With DFT (PBEsol), we obtain for PbZn$_{5}$S$_{2}$Se$_{4}$ (#8) a ⟨d⟩ from the Zn site to its 4 NNs of 2.425 Å.

Calculations on Zn$_{4}$S$_{3}$Se (#6) with DFT (PBEsol) yield a ⟨d⟩ from the Zn site to its 4 NNs of 2.352 Å.

Calculations on MgZn$_{3}$S$_{2}$Se$_{2}$ (#8) with DFT (PBEsol) yield a ⟨d⟩ from the Zn site to its 4 NNs of 2.391 Å.

With rev-vdW-DF2, we obtain for ZnSn$_{2}$GeO$_{4}$ (#8) a ⟨d⟩ from the Zn site to its 4 NNs of 2.050 Å.

With DFT (PBEsol), we obtain for Zn$_{3}$Cd$_{4}$SeTe$_{6}$ (#8) a ⟨d⟩ from the Zn site to its 4 NNs of 2.630 Å.

Calculations on ZnSnO$_{2}$ (#6) with DFT (PBE) yield a ⟨d⟩ from the Zn site to its 4 NNs of 2.060 Å.

Calculations on Zn5MnSe2Te4 (Cm) with DFT (PBE) yield a ⟨d⟩ from the Zn site to its 4 NNs of 2.623 Å.

With rev-vdW-DF2, we obtain for Zn$_{7}$GeO$_{8}$ (#8) a ⟨d⟩ from the Zn site to its 4 NNs of 2.106 Å.

Calculations on Sr$_{2}$Pd$_{2}$Zn (#15) with DFT (r2SCAN) yield a ⟨d⟩ from the Zn site to its 4 NNs of 2.622 Å.

With DFT (PBEsol), we obtain for Zn$_{2}$Al$_{3}$InSe$_{8}$ (#5) a ⟨d⟩ from the Zn site to its 4 NNs of 2.463 Å.

With DFT (PBE), we obtain for Zn$_{6}$SSe$_{5}$ (#8) a ⟨d⟩ from the Zn site to its 4 NNs of 2.462 Å.

With DFT (r2SCAN), we obtain for ZnSnGe2O7 (C2) a ⟨d⟩ from the Zn site to its 4 NNs of 2.054 Å.